DFT results

## Si, Fe_i–In_Si pair, charge +1, spin 2, about Cs symmetry, nucleus: Si with 4 Si at 2.36 to 2.41 Å and 1 Fe at 2.83 Å, 2.83 Å from the atom with the most spin
DD-PBE0 on HSE06 geometries results
remark: the isotropic part lacks core polarization
isotropic ²⁹Si hyperfine parameter A_iso: -4.98 MHz
²⁹Si anisotropic HFCC A_aniso (A∥ = A_iso + 2A_aniso): 0.48 MHz